Simulation summary

[r²SCAN+U] RbK₂PuI₆ (R3): mean energy of the filled plutonium 5f states measured from the valence band edge = -0.66 eV, n(I 5p) per atom summed over filled states = 5.5, mean energy of the filled iodine 5p states measured from the valence band edge = -1.09 eV
[r²SCAN] WCrSi₄ (C2/m): single-crystal elastic constant C11 = 534 GPa, single-crystal elastic constant C12 = 97.5 GPa, single-crystal elastic constant C13 = 81.9 GPa, single-crystal elastic constant C22 = 418 GPa, single-crystal elastic constant C23 = 121 GPa, single-crystal elastic constant C33 = 446 GPa